First-principles data

| Crystal | Space group | experiment | Theory | Result |
|---|---|---|---|---|
| YPdTl | P-62m, #189 | - | r²SCAN | mass density 9.99 g/cc; ΔE vs. competing phases -31 meV per atom; cohesive energy 4.16 eV/atom; density of states at the Fermi energy 0.75 per eV per atom |
| Li2MnSe2 | Pmma | - | r2SCAN+rVV10 | mass density 3.61 g/cc; ΔE vs. competing phases 47 meV per atom; cohesive energy 3.60 eV/atom |
| Rb3Pd2H3 | I4/mmm | - | r²SCAN | mass density 4.27 g/cc; ΔE vs. competing phases 31 meV per atom; cohesive energy 2.43 eV/atom |
| silver subfluoride (Ag2F) | P-3m1 | density 8.57 g/cm³ | r²SCAN | mass density 8.77 g/cc; ΔE vs. competing phases -60 meV per atom; cohesive energy 3.05 eV/atom; density of states at the Fermi energy 0.11 per eV per atom |
| Mn2O3 | R-3 | Mn2O3 (Ia-3): density 4.81 g/cm³ (given as specific gravity); Mn2O3 (phase not stated): cohesive energy 4.71 eV per atom (heats of formation) | r²SCAN | mass density 5.23 g/cc; ΔE vs. competing phases 4 meV per atom; cohesive energy 5.06 eV/atom |
| AlBC | Cmcm | - | GGA-PBE | mass density 2.97 g/cc; ΔE vs. competing phases 273 meV per atom; cohesive energy 5.67 eV/atom; density of states at the Fermi energy 0.12 per eV per atom |
| TiVO4 | C2221, #20 | - | r2SCAN+U | mass density 4.01 g/cc; ΔE vs. competing phases 25 meV per atom |
| Fe2VO4 | R3m, #160 | - | r²SCAN | mass density 5.11 g/cc; ΔE vs. competing phases 36 meV per atom; cohesive energy 5.56 eV/atom; density of states at the Fermi energy 0.41 per eV per atom |
| K2NaP | P63/mmc, #194 | - | r2SCAN+rVV10 | mass density 1.84 g/cc; ΔE vs. competing phases -24 meV per atom; cohesive energy 2.05 eV/atom |
| Na3CrO4 | I-42m, #121 | - | r2SCAN+U | mass density 2.64 g/cc |
| CrCl2 | Pnnm, #58 | density 2878 kg/m³ (298 K) | r2SCAN+U+rVV10 | mass density 3.03 g/cc; ΔE vs. competing phases -78 meV per atom |
| HfAuAl | F-43m, #216 | - | r²SCAN | mass density 10.95 g/cc; ΔE vs. competing phases 20 meV per atom; cohesive energy 5.06 eV/atom |
| Li5SiN3 | C2221 | Li5SiN3 (cubic, Ia-3): density 2.21 g/cm³ (X-ray) | r²SCAN | mass density 2.26 g/cc; ΔE vs. competing phases 36 meV per atom; cohesive energy 3.85 eV/atom |
| KLi2WO3F3 | P21/m, #11 | - | r2SCAN+rVV10 | mass density 4.34 g/cc; ΔE vs. competing phases 34 meV per atom; cohesive energy 5.17 eV/atom |
| Co3Ga3Ge | R3m, #160 | - | r²SCAN | mass density 8.56 g/cc; cohesive energy 3.94 eV/atom; density of states at the Fermi energy 0.377 per eV per atom |
| ZrAu4 | Pnma, #62 | - | r²SCAN | mass density 16.16 g/cc; ΔE vs. competing phases -26 meV per atom; cohesive energy 4.34 eV/atom; density of states at the Fermi energy 0.355 per eV per atom |
| Ta2OsIrSi2 | Pmc21, #26 | - | GGA-PBE | mass density 14.79 g/cc; ΔE vs. competing phases 5 meV per atom; cohesive energy 7.53 eV/atom; density of states at the Fermi energy 0.61 per eV per atom |
| PtAu2I2Cl2 | P-1, #2 | - | r2SCAN+rVV10 | mass density 7.85 g/cc; cohesive energy 2.98 eV/atom |
| CeMg8Zn | C2/m, #12 | - | r²SCAN | mass density 2.95 g/cc; ΔE vs. competing phases 80 meV per atom; cohesive energy 1.92 eV/atom; density of states at the Fermi energy 0.59 per eV per atom |
| SrMnTc2O6 | Pmc21 | - | r2SCAN+U | mass density 6.21 g/cc; ΔE vs. competing phases 48 meV per atom |
| Rb2FeI4 | P21 | - | r2SCAN+U+rVV10 | mass density 4.06 g/cc; ΔE vs. competing phases -11 meV per atom |
| BaFe(CO3)2 | C2/m, #12 | - | r2SCAN+U | mass density 4.16 g/cc; ΔE vs. competing phases 22 meV per atom |
| α-MgPd3 | I4/mmm, #139 | - | r²SCAN | mass density 9.39 g/cc; ΔE vs. competing phases -9 meV per atom; cohesive energy 3.97 eV/atom; density of states at the Fermi energy 0.94 per eV per atom |
| BaPdF4 | I4/mcm, #140 | density 5.16 g/cm³ (KBrF4 type, X-ray) | r2SCAN+rVV10 | mass density 5.20 g/cc; ΔE vs. competing phases -4 meV per atom; cohesive energy 4.54 eV/atom |